* lanthanum oxide (La2O3) [R-3c]: r2SCANh magnetic moment per atom 0.00 μB/atom
* Re3BC [P63mc]: DFT-r2SCAN magnetic moment per atom 0.00 μB/atom
* CaV2F6 [Fddd]: DFT-r2SCAN magnetic moment per atom 0.00 μB/atom
* Na2ScF5 [Cmcm]: DFT-r2SCAN magnetic moment per atom 0.00 μB/atom
* ScOs2O6 [C2/m]: DFT-r2SCAN (remark: the magnetic order is undecided) magnetic moment per atom 0.00 μB/atom
* InSnTe [P-3m1]: r2SCAN+rVV10 magnetic moment per atom 0.00 μB/atom
* potassium ferrite (KFeO2) [Immm]: r2SCAN+U magnetic moment per atom 0.00 μB/atom
* MgAg2Sn [I4/mmm]: DFT-PBE magnetic moment per atom 0.00 μB/atom
* PaUO5 [Pmma]: r2SCAN+rVV10 magnetic moment per atom 0.00 μB/atom
* boron oxyfluoride (BOF) [Amm2]: r2SCAN+D4 magnetic moment per atom 0.00 μB/atom
* Cr5Se5S2Cl [Cm]: DFT-r2SCAN magnetic moment per atom 1.15 μB/atom
* BaB2C4 [Amm2]: DFT-r2SCAN magnetic moment per atom 0.00 μB/atom
* Rb3Mo2Cl9 [P-3m1]: r2SCAN+U magnetic moment per atom 0.00 μB/atom
* Fe2NiIr [P4/mmm]: DFT-r2SCAN (remark: the magnetic order is undecided) magnetic moment per atom 1.96 μB/atom
* CsZnFeSe3 [Ama2]: r2SCAN+rVV10 magnetic moment per atom 0.00 μB/atom
* lead bromide (PbBr2) [R-3m]: vdW-DF-cx magnetic moment per atom 0.00 μB/atom
* Na2RuOsO6 [P21/c]: DFT-r2SCAN magnetic moment per atom 0.00 μB/atom
* LuSeCl [Pmmn]: r2SCAN+rVV10 magnetic moment per atom 0.00 μB/atom
* CoTi2S4 [Fd-3m]: DFT-r2SCAN magnetic moment per atom 0.14 μB/atom
* Co3OF5 [Cm]: DFT-r2SCAN magnetic moment per atom 0.22 μB/atom
* MgPdO3 [R-3]: DFT-r2SCAN magnetic moment per atom 0.00 μB/atom
* Li2NiCoO4 [P-1]: r2SCAN+U magnetic moment per atom 0.00 μB/atom
* FrCuNpTe3 [P21/m]: r2SCAN+rVV10 magnetic moment per atom 0.00 μB/atom
* Cs2CdI2Cl2 [I4/mmm]: HSEsol magnetic moment per atom 0.00 μB/atom
* sodium bismuth sulfide (NaBiS2) [Fdd2]: HSE06+D3 magnetic moment per atom 0.00 μB/atom
* KCuZr(CN2)3 [P63]: r2SCANh magnetic moment per atom 0.00 μB/atom
* RbCoS2 [C2/c]: DFT-r2SCAN magnetic moment per atom 0.12 μB/atom
* low-temperature LaIr2Si2: DFT-PBE magnetic moment per atom 0.00 μB/atom
* MnGeO3 [Pmma]: r2SCAN+U magnetic moment per atom 0.00 μB/atom
* potassium magnesium chloride (KMgCl3) [Pnma]: r2SCAN+rVV10 magnetic moment per atom 0.00 μB/atom
* tetragonal Nb5Ge3: DFT-r2SCAN magnetic moment per atom 0.00 μB/atom
* kalsilite KAlSiO4 [P31c]: DFT-r2SCAN magnetic moment per atom 0.00 μB/atom